According to r2SCAN, MgTi2Pd8 (C2/m) has an absorption of a small sphere in water (400 to 700 nm) of 11 μm²/μm³ and an absorption of a small sphere in water (700 to 1350 nm) of 4.0 μm²/μm³.
According to r2SCAN, Lu5Re2C7 (Cmmm) has a nearest neighbours (C–C) of 1.35 Å, a nearest neighbours (Re–C) of 2.03 Å and a nearest neighbours (Lu–C) of 2.31 Å.
According to r²SCAN+rVV10, FrAuH2 (R-3m) has a field gradient Vzz (Fr) of 10.3 ×10²¹ V/m², a field gradient's asymmetry (Fr) of 0.00, a field gradient Vzz (H) of 1.24 ×10²¹ V/m², a field gradient's asymmetry (H) of 0.00, a quadrupole coupling size (H) of 0.086 MHz and a highest NQR line (H) of 0.064 MHz.
At the HSE06 level, Ba(O2)3 (C2/c) shows a theoretical band gap of 0.65 eV.
At the r2SCAN level, Y3Ga4Al7 (C2/m) shows a nearest neighbours (Ga–Al) of 2.54 Å and a nearest neighbours (Y–Ga) of 3.04 Å.
At the r2SCAN level, Y2Pd6Ge (P-3m1) shows a reflectance (450 nm) of 51 %, a reflectance (550 nm) of 54 %, a reflectance (633 nm) of 57 % and a reflectance (650 nm) of 57 %.
At the HSE06 level, FeVO4 (Imma) shows a theoretical band gap of 2.71 eV. As measured, FeVO4 (phase I, P-1) has a band gap of 2.1 eV.
According to HSE06, LiAg2MnCl6 (P1) has a theoretical least direct gap of 0.96 eV.